Relaxed structures from a DFT study of Hf on Au's site at the coherent twin boundary on (111) in Au (Fm-3m)

They can include metastable forms, forms that only their symmetry keeps from distorting, and reference structures, such as a clean host or a free molecule. Many lattices were held, and may come from another functional. Learned potentials proposed many of the starting structures, and made any amorphous part.

A periodic cell with the fault and a point defect at one site (167 Au and 1 Hf atoms), relaxed in r2SCAN:
168
Lattice="8.7537 -5.054 0 0 10.108 0 0 0 33.4169" pbc="T T T"
Au 5.832 -3.367 2.344
Au 1.458 -0.842 2.345
Au 4.374 -0.839 2.346
Au 7.294 -0.846 2.346
Au 0 1.684 2.345
Au 2.922 1.687 2.344
Au 5.84 1.686 2.346
Au 1.46 4.208 2.346
Au 4.38 4.215 2.346
Au 7.296 4.212 2.345
Au 0 6.734 2.344
Au 2.914 6.74 2.346
Au 2.927 -1.69 4.726
Au 5.831 -1.684 4.732
Au 4.38 0.846 4.732
Au 7.297 0.838 4.732
Au 0 3.38 4.726
Au 2.922 3.37 4.732
Au 5.827 3.364 4.726
Au 1.457 5.892 4.732
Au 4.374 5.9 4.732
Au 7.309 -4.22 4.756
Au 1.445 0.834 4.756
Au 0 8.439 4.756
Au 4.379 -2.528 7.132
Au 7.311 -2.55 7.132
Hf 0 0 7.132
Au 2.89 -0.003 7.132
Au 5.836 0 7.132
Au 1.443 2.504 7.132
Au 4.375 2.526 7.132
Au 7.306 2.552 7.132
Au 0 5.057 7.132
Au 2.918 5.054 7.132
Au 5.864 5.051 7.132
Au 1.447 7.606 7.132
Au 7.309 -4.22 9.508
Au 2.927 -1.69 9.538
Au 5.831 -1.684 9.532
Au 1.445 0.834 9.508
Au 4.38 0.846 9.532
Au 7.297 0.838 9.532
Au 0 3.38 9.538
Au 2.922 3.37 9.532
Au 5.827 3.364 9.538
Au 1.457 5.892 9.532
Au 4.374 5.9 9.532
Au 0 8.439 9.508
Au 5.832 -3.367 11.92
Au 1.458 -0.842 11.918
Au 4.374 -0.839 11.918
Au 7.294 -0.846 11.918
Au 0 1.684 11.918
Au 2.922 1.687 11.92
Au 5.84 1.686 11.918
Au 1.46 4.208 11.918
Au 4.38 4.215 11.918
Au 7.296 4.212 11.918
Au 0 6.734 11.92
Au 2.914 6.74 11.918
Au 4.372 -2.524 14.308
Au 7.293 -2.527 14.299
Au 0 0 14.3
Au 2.919 0.001 14.299
Au 5.836 0 14.302
Au 1.461 2.527 14.299
Au 4.382 2.53 14.308
Au 7.295 2.525 14.299
Au 0 5.048 14.308
Au 2.918 5.054 14.302
Au 5.835 5.055 14.299
Au 1.458 7.579 14.299
Au 7.295 -4.212 16.68
Au 2.915 -1.683 16.685
Au 5.837 -1.686 16.683
Au 1.459 0.842 16.68
Au 4.376 0.842 16.683
Au 7.295 0.844 16.683
Au 0 3.366 16.685
Au 2.917 3.368 16.683
Au 5.839 3.371 16.685
Au 1.459 5.898 16.683
Au 4.378 5.896 16.683
Au 0 8.424 16.68
Au 5.836 -3.369 19.066
Au 1.457 -0.841 19.067
Au 4.377 -0.843 19.064
Au 7.296 -0.842 19.064
Au 0 1.683 19.067
Au 2.918 1.685 19.066
Au 5.835 1.685 19.064
Au 1.458 4.212 19.064
Au 4.377 4.211 19.064
Au 7.297 4.213 19.067
Au 0 6.739 19.066
Au 2.919 6.739 19.064
Au 4.378 -2.528 21.449
Au 7.295 -2.526 21.447
Au 2.919 -0.001 21.447
Au 5.836 0 21.445
Au 1.458 2.528 21.447
Au 4.376 2.526 21.449
Au 7.293 2.527 21.447
Au 0 5.055 21.449
Au 2.918 5.054 21.445
Au 5.835 5.053 21.447
Au 1.46 7.581 21.447
Au 0 0 21.451
Au 7.294 -4.211 23.84
Au 2.917 -1.684 23.84
Au 5.838 -1.684 23.84
Au 1.46 0.843 23.84
Au 4.376 0.84 23.84
Au 7.293 0.844 23.84
Au 0 3.369 23.84
Au 2.916 3.37 23.84
Au 5.836 3.37 23.84
Au 1.461 5.898 23.84
Au 4.377 5.894 23.84
Au 0 8.422 23.84
Au 4.378 -2.528 26.232
Au 7.295 -2.526 26.234
Au 0 0 26.229
Au 2.919 -0.001 26.234
Au 5.836 0 26.235
Au 1.458 2.528 26.234
Au 4.376 2.526 26.232
Au 7.293 2.527 26.234
Au 0 5.055 26.232
Au 2.918 5.054 26.235
Au 5.835 5.053 26.234
Au 1.46 7.581 26.234
Au 5.836 -3.369 28.614
Au 1.457 -0.841 28.613
Au 4.377 -0.843 28.616
Au 7.296 -0.842 28.616
Au 0 1.683 28.613
Au 2.918 1.685 28.614
Au 5.835 1.685 28.616
Au 1.458 4.212 28.616
Au 4.377 4.211 28.616
Au 7.297 4.213 28.613
Au 0 6.739 28.614
Au 2.919 6.739 28.616
Au 7.295 -4.212 31
Au 2.915 -1.683 30.995
Au 5.837 -1.686 30.997
Au 1.459 0.842 31
Au 4.376 0.842 30.997
Au 7.295 0.844 30.997
Au 0 3.366 30.995
Au 2.917 3.368 30.997
Au 5.839 3.371 30.995
Au 1.459 5.898 30.997
Au 4.378 5.896 30.997
Au 0 8.424 31
Au 4.372 -2.524 33.372
Au 7.293 -2.527 33.382
Au 0 0 33.381
Au 2.919 0.001 33.382
Au 5.836 0 33.379
Au 1.461 2.527 33.382
Au 4.382 2.53 33.372
Au 7.295 2.525 33.382
Au 0 5.048 33.372
Au 2.918 5.054 33.379
Au 5.835 5.055 33.382
Au 1.458 7.579 33.382

A periodic cell with the fault and a point defect at one site (167 Au and 1 Hf atoms), relaxed in r2SCAN:
168
Lattice="8.7537 -5.054 0 0 10.108 0 0 0 33.4169" pbc="T T T"
Au 4.393 -0.851 2.335
Au 1.459 4.23 2.335
Au 7.279 4.203 2.335
Au 5.836 -3.37 2.35
Au 1.459 -0.828 2.373
Au 7.295 -0.842 2.35
Au 0.012 1.678 2.373
Au 2.906 1.678 2.373
Au 5.835 1.684 2.35
Au 4.376 4.212 2.35
Au 0 6.739 2.35
Au 2.918 6.739 2.35
Au 7.323 -4.211 4.738
Au 2.904 -1.661 4.738
Au 5.837 -1.685 4.738
Hf 1.459 0.842 4.743
Au 4.349 0.843 4.738
Au 7.295 0.842 4.736
Au 0.014 3.345 4.738
Au 2.904 3.345 4.738
Au 5.835 3.369 4.738
Au 1.459 5.897 4.738
Au 4.377 5.896 4.736
Au 0.014 8.447 4.738
Au 0.013 0.007 7.112
Au 2.905 0.007 7.112
Au 5.835 0.002 7.133
Au 8.752 -0.002 7.133
Au 1.459 2.512 7.112
Au 7.297 2.527 7.133
Au 2.919 5.052 7.133
Au 5.837 5.056 7.133
Au 4.374 7.581 7.133
Au 7.278 -2.517 7.157
Au 4.394 2.537 7.157
Au 1.459 7.561 7.157
Au 2.921 -1.685 9.537
Au 5.831 -1.682 9.533
Au 1.459 0.842 9.529
Au 4.379 0.84 9.537
Au 7.295 0.842 9.53
Au 0.001 3.372 9.537
Au 2.917 3.372 9.537
Au 5.84 3.372 9.533
Au 8.751 3.369 9.537
Au 1.459 5.891 9.533
Au 4.377 5.896 9.53
Au 7.293 5.894 9.537
Au 5.832 -3.365 11.918
Au 1.459 -0.843 11.913
Au 4.375 -0.841 11.918
Au 7.289 -0.841 11.918
Au 0 1.685 11.913
Au 2.918 1.685 11.913
Au 5.84 1.689 11.918
Au 1.459 4.209 11.918
Au 4.383 4.213 11.918
Au 7.297 4.213 11.918
Au 0.002 6.733 11.918
Au 2.916 6.733 11.918
Au 7.295 -2.527 14.296
Au 0.001 0 14.298
Au 2.917 0 14.298
Au 5.834 0.003 14.3
Au 8.753 -0.003 14.3
Au 1.459 2.526 14.298
Au 4.376 2.527 14.296
Au 7.298 2.528 14.3
Au 2.919 5.051 14.3
Au 5.838 5.057 14.3
Au 1.459 7.582 14.296
Au 4.373 7.582 14.3
Au 7.296 -4.211 16.683
Au 2.917 -1.684 16.683
Au 5.836 -1.685 16.678
Au 1.459 0.842 16.68
Au 4.376 0.843 16.683
Au 7.295 0.842 16.681
Au 0 3.368 16.683
Au 2.918 3.368 16.683
Au 5.835 3.369 16.678
Au 1.459 5.897 16.678
Au 4.377 5.896 16.681
Au 0.001 8.424 16.683
Au 5.836 -3.369 19.063
Au 1.459 -0.841 19.065
Au 4.377 -0.843 19.063
Au 7.294 -0.843 19.063
Au 0.001 1.684 19.065
Au 2.917 1.684 19.065
Au 5.836 1.685 19.063
Au 1.459 4.212 19.063
Au 4.377 4.211 19.063
Au 7.294 4.211 19.063
Au 0.001 6.738 19.063
Au 2.917 6.738 19.063
Au 7.295 -2.527 21.446
Au 2.919 -0.001 21.446
Au 5.836 0.001 21.445
Au 8.753 0 21.445
Au 1.459 2.529 21.446
Au 4.377 2.527 21.446
Au 7.296 2.526 21.445
Au 2.919 5.054 21.445
Au 5.835 5.055 21.445
Au 8.752 5.053 21.446
Au 1.459 7.581 21.446
Au 4.376 7.58 21.445
Au 2.919 -1.685 23.84
Au 5.837 -1.685 23.837
Au 1.459 0.842 23.833
Au 4.378 0.842 23.84
Au 7.295 0.842 23.842
Au 0 3.371 23.84
Au 2.918 3.371 23.84
Au 5.835 3.369 23.837
Au 8.753 3.369 23.84
Au 1.459 5.897 23.837
Au 4.377 5.896 23.842
Au 7.294 5.895 23.84
Au 4.378 -2.526 26.233
Au 7.296 -2.527 26.231
Au 0.002 0.001 26.23
Au 2.916 0.001 26.23
Au 5.836 -0.001 26.233
Au 1.459 2.524 26.23
Au 4.376 2.527 26.231
Au 7.294 2.528 26.233
Au 0.001 5.054 26.233
Au 2.917 5.054 26.233
Au 5.836 5.053 26.233
Au 1.459 7.582 26.231
Au 5.837 -3.37 28.613
Au 1.459 -0.842 28.618
Au 4.373 -0.84 28.611
Au 7.296 -0.843 28.613
Au 0 1.685 28.618
Au 2.918 1.685 28.618
Au 5.835 1.684 28.613
Au 1.459 4.207 28.611
Au 4.376 4.211 28.613
Au 7.299 4.214 28.611
Au 0 6.74 28.613
Au 2.918 6.74 28.613
Au 7.294 -4.21 31
Au 5.83 -1.681 30.988
Au 8.752 -1.685 31
Au 1.459 0.842 30.998
Au 4.377 0.844 31
Au 7.295 0.842 30.993
Au 2.919 3.369 31
Au 5.842 3.373 30.988
Au 1.459 5.89 30.988
Au 4.377 5.896 30.993
Au 0.001 8.422 31
Au 2.917 8.422 31
Au 7.289 -2.524 33.378
Au 0.002 0.001 33.382
Au 2.916 0.001 33.382
Au 5.835 0.004 33.377
Au 8.751 -0.003 33.377
Au 1.459 2.525 33.382
Au 4.382 2.53 33.378
Au 7.299 2.526 33.377
Au 2.921 5.051 33.377
Au 5.837 5.058 33.377
Au 1.459 7.575 33.378
Au 4.373 7.58 33.377

A periodic cell with the fault and a point defect at one site (167 Au and 1 Hf atoms), relaxed in r2SCAN:
168
Lattice="8.7537 -5.054 0 0 10.108 0 0 0 33.4169" pbc="T T T"
Au 5.836 -3.369 2.353
Au 1.473 -0.817 2.353
Au 4.363 -0.817 2.353
Au 7.295 -0.842 2.353
Au 0.029 1.685 2.353
Hf 2.918 1.685 2.354
Au 5.807 1.685 2.353
Au 1.473 4.187 2.353
Au 4.362 4.187 2.353
Au 7.295 4.212 2.353
Au 0 6.739 2.353
Au 2.918 6.739 2.353
Au 5.837 -1.686 4.74
Au 1.47 0.849 4.718
Au 4.366 0.849 4.718
Au 7.296 0.842 4.74
Au 2.918 3.356 4.718
Au 8.753 3.368 4.74
Au 1.459 5.898 4.74
Au 4.377 5.898 4.74
Au 7.294 5.896 4.74
Au 8.739 -1.676 4.755
Au 5.85 3.378 4.755
Au 2.918 8.407 4.755
Au 4.379 -2.525 7.141
Au 7.296 -2.53 7.141
Au 2.918 0.004 7.137
Au 5.841 -0.003 7.14
Au 1.462 2.525 7.137
Au 4.374 2.525 7.137
Au 7.294 2.524 7.141
Au 0.003 5.054 7.141
Au 2.918 5.06 7.14
Au 5.833 5.054 7.141
Au 8.749 5.051 7.14
Au 1.457 7.583 7.141
Au 7.293 -4.211 9.536
Au 5.837 -1.687 9.536
Au 8.753 -1.684 9.532
Au 1.458 0.842 9.531
Au 4.377 0.842 9.531
Au 7.297 0.843 9.536
Au 2.918 3.37 9.531
Au 5.837 3.37 9.532
Au 1.457 5.898 9.536
Au 4.378 5.898 9.536
Au -0.001 8.421 9.536
Au 2.918 8.422 9.532
Au 5.836 -3.369 11.923
Au 1.459 -0.842 11.914
Au 4.376 -0.842 11.914
Au 7.294 -0.842 11.915
Au 0.001 1.685 11.914
Au 2.918 1.685 11.914
Au 5.835 1.685 11.914
Au 1.459 4.211 11.914
Au 4.377 4.211 11.914
Au 7.295 4.212 11.915
Au 0 6.739 11.923
Au 2.918 6.738 11.915
Au 4.376 -2.526 14.298
Au 7.296 -2.527 14.298
Au 0.001 0.001 14.298
Au 2.918 0.001 14.299
Au 5.835 0.001 14.298
Au 1.46 2.526 14.299
Au 4.376 2.526 14.299
Au 7.293 2.527 14.298
Au 0.001 5.052 14.298
Au 2.918 5.053 14.298
Au 5.835 5.052 14.298
Au 1.46 7.582 14.298
Au 7.295 -4.211 16.679
Au 5.835 -1.685 16.679
Au 8.753 -1.684 16.682
Au 1.459 0.843 16.681
Au 4.377 0.843 16.681
Au 7.294 0.843 16.679
Au 2.918 3.369 16.681
Au 5.837 3.37 16.682
Au 1.459 5.896 16.679
Au 4.377 5.896 16.679
Au 0 8.423 16.679
Au 2.918 8.422 16.682
Au 5.836 -3.369 19.062
Au 1.458 -0.843 19.063
Au 4.377 -0.843 19.063
Au 7.295 -0.842 19.063
Au 0 1.684 19.063
Au 2.918 1.685 19.062
Au 5.836 1.684 19.063
Au 1.459 4.212 19.063
Au 4.377 4.212 19.063
Au 7.295 4.212 19.063
Au 0 6.739 19.062
Au 2.918 6.739 19.063
Au 4.377 -2.527 21.445
Au 7.295 -2.527 21.445
Au 0 0 21.445
Au 2.918 0.001 21.443
Au 5.836 0 21.445
Au 1.46 2.527 21.443
Au 4.376 2.527 21.443
Au 7.295 2.527 21.445
Au 0 5.054 21.445
Au 2.918 5.054 21.445
Au 5.836 5.054 21.445
Au 1.459 7.581 21.445
Au 7.295 -4.213 23.838
Au 2.918 -1.685 23.837
Au 5.837 -1.684 23.838
Au 1.461 0.844 23.835
Au 4.375 0.844 23.835
Au 7.295 0.841 23.838
Au 0 3.369 23.837
Au 2.918 3.367 23.835
Au 5.836 3.369 23.837
Au 1.46 5.897 23.838
Au 4.376 5.897 23.838
Au -0.001 8.424 23.838
Au 4.377 -2.526 26.23
Au 7.296 -2.528 26.23
Au 0.003 0.002 26.227
Au 2.918 0 26.233
Au 5.833 0.002 26.227
Au 1.459 2.527 26.233
Au 4.377 2.527 26.233
Au 7.294 2.526 26.23
Au 0.001 5.053 26.23
Au 2.918 5.05 26.227
Au 5.835 5.053 26.23
Au 1.459 7.582 26.23
Au 5.836 -3.369 28.609
Au 1.46 -0.843 28.615
Au 4.376 -0.843 28.615
Au 7.289 -0.839 28.604
Au -0.001 1.686 28.615
Au 2.918 1.685 28.613
Au 5.836 1.686 28.615
Au 1.458 4.212 28.615
Au 4.378 4.212 28.615
Au 7.3 4.215 28.604
Au 0 6.739 28.609
Au 2.918 6.733 28.604
Au 7.296 -4.209 30.993
Au 5.833 -1.685 30.993
Au 8.749 -1.682 30.993
Au 1.461 0.843 30.996
Au 4.375 0.843 30.996
Au 7.294 0.845 30.993
Au 2.918 3.367 30.996
Au 5.841 3.372 30.993
Au 1.457 5.894 30.993
Au 4.379 5.894 30.993
Au 0.003 8.423 30.993
Au 2.918 8.418 30.993
Au 4.377 -2.528 33.382
Au 7.294 -2.527 33.382
Au 2.918 0.014 33.404
Au 5.851 -0.009 33.367
Au 1.471 2.52 33.404
Au 4.365 2.52 33.404
Au 7.296 2.527 33.382
Au 8.739 5.045 33.367
Au -0.001 5.055 33.382
Au 2.918 5.071 33.367
Au 5.837 5.055 33.382
Au 1.459 7.58 33.382

A periodic cell with the fault and a point defect at one site (167 Au and 1 Hf atoms), relaxed in r2SCAN:
168
Lattice="8.7537 -5.054 0 0 10.108 0 0 0 33.4169" pbc="T T T"
Au 1.448 -0.836 2.335
Au 0 1.672 2.335
Au 7.306 4.218 2.335
Au 5.821 -3.361 2.372
Au 4.378 -0.842 2.356
Au 7.294 -0.842 2.356
Au 2.933 1.693 2.372
Au 5.836 1.684 2.356
Au 1.459 4.212 2.356
Au 4.376 4.212 2.356
Au 0 6.721 2.372
Au 2.918 6.738 2.356
Au 7.297 -4.213 4.742
Au 2.923 -1.688 4.745
Au 5.839 -1.684 4.746
Au 1.457 0.841 4.742
Au 4.376 0.839 4.746
Au 7.292 0.845 4.746
Au 0 3.375 4.745
Au 2.914 3.37 4.746
Au 5.831 3.366 4.745
Au 1.462 5.899 4.746
Au 4.378 5.893 4.746
Au 0 8.425 4.742
Au 4.383 -2.531 7.145
Au 7.297 -2.526 7.134
Au 0 0 7.136
Au 2.918 -0.002 7.134
Au 5.836 0 7.142
Au 1.457 2.528 7.134
Au 4.37 2.523 7.145
Au 7.293 2.528 7.134
Au 0 5.062 7.145
Au 2.918 5.054 7.142
Au 5.835 5.052 7.134
Au 1.461 7.582 7.134
Au 7.296 -4.212 9.528
Au 2.918 -1.685 9.528
Au 5.839 -1.685 9.533
Au 1.458 0.842 9.528
Au 4.375 0.84 9.533
Au 7.294 0.845 9.533
Au 0 3.369 9.528
Au 2.915 3.369 9.533
Au 5.836 3.369 9.528
Au 1.46 5.899 9.533
Au 4.379 5.894 9.533
Au 0 8.424 9.528
Au 5.837 -3.37 11.914
Au 1.458 -0.842 11.913
Au 4.376 -0.844 11.912
Au 7.297 -0.842 11.912
Au 0 1.683 11.913
Au 2.917 1.684 11.914
Au 5.835 1.686 11.912
Au 1.457 4.212 11.912
Au 4.378 4.21 11.912
Au 7.296 4.212 11.913
Au 0 6.739 11.914
Au 2.919 6.74 11.912
Au 4.377 -2.527 14.299
Au 7.295 -2.526 14.295
Au 0 0 14.298
Au 2.919 0 14.295
Au 5.836 0 14.292
Au 1.459 2.528 14.295
Au 4.377 2.527 14.299
Au 7.294 2.526 14.295
Au 0 5.054 14.299
Au 2.918 5.054 14.292
Au 5.835 5.054 14.295
Au 1.46 7.58 14.295
Au 7.294 -4.211 16.678
Au 2.917 -1.684 16.679
Au 5.837 -1.684 16.678
Au 1.46 0.843 16.678
Au 4.377 0.841 16.678
Au 7.293 0.843 16.678
Au 0 3.368 16.679
Au 2.917 3.37 16.678
Au 5.837 3.37 16.679
Au 1.461 5.897 16.678
Au 4.376 5.895 16.678
Au 0 8.423 16.678
Au 5.834 -3.368 19.059
Au 1.458 -0.842 19.06
Au 4.376 -0.842 19.062
Au 7.295 -0.843 19.062
Au 0 1.683 19.06
Au 2.92 1.686 19.059
Au 5.836 1.685 19.062
Au 1.459 4.211 19.062
Au 4.377 4.212 19.062
Au 7.296 4.212 19.06
Au 0 6.736 19.059
Au 2.918 6.739 19.062
Au 4.376 -2.527 21.444
Au 7.294 -2.528 21.441
Au 0 0 21.445
Au 2.917 0.001 21.441
Au 5.836 0 21.444
Au 1.459 2.526 21.441
Au 4.377 2.527 21.444
Au 7.296 2.527 21.441
Au 0 5.053 21.444
Au 2.918 5.054 21.444
Au 5.837 5.055 21.441
Au 1.458 7.581 21.441
Au 7.295 -4.212 23.839
Au 2.914 -1.683 23.834
Au 5.836 -1.686 23.836
Au 1.459 0.842 23.839
Au 4.376 0.843 23.836
Au 7.296 0.843 23.836
Au 0 3.365 23.834
Au 2.918 3.368 23.836
Au 5.839 3.371 23.834
Au 1.458 5.897 23.836
Au 4.378 5.897 23.836
Au 0 8.424 23.839
Au 4.371 -2.524 26.222
Au 7.293 -2.527 26.232
Au 0 0 26.231
Au 2.919 0.001 26.232
Au 5.836 0 26.226
Au 1.461 2.527 26.232
Au 4.382 2.53 26.222
Au 7.296 2.526 26.232
Au 0 5.048 26.222
Au 2.918 5.054 26.226
Au 5.835 5.055 26.232
Au 1.458 7.58 26.232
Au 5.831 -3.366 28.61
Au 1.457 -0.841 28.614
Au 4.376 -0.839 28.61
Au 7.292 -0.845 28.61
Au 0 1.683 28.614
Au 2.923 1.688 28.61
Au 5.839 1.684 28.61
Au 1.461 4.209 28.61
Au 4.378 4.215 28.61
Au 7.296 4.213 28.614
Au 0 6.733 28.61
Au 2.915 6.738 28.61
Au 7.306 -4.218 31.02
Au 2.933 -1.693 30.984
Au 5.836 -1.684 31
Au 1.447 0.836 31.02
Au 4.377 0.842 31
Au 7.294 0.842 31
Au 0 3.387 30.984
Au 2.918 3.37 31
Au 5.821 3.361 30.984
Au 1.459 5.896 31
Au 4.376 5.896 31
Au 0 8.437 31.02
Au 7.309 -2.551 33.386
Au 4.377 -2.527 33.386
Hf 0 0 33.386
Au 2.89 0 33.386
Au 5.836 0 33.386
Au 1.445 2.503 33.386
Au 4.377 2.527 33.386
Au 7.309 2.551 33.386
Au 0 5.054 33.386
Au 2.918 5.054 33.386
Au 5.864 5.054 33.386
Au 1.445 7.605 33.386
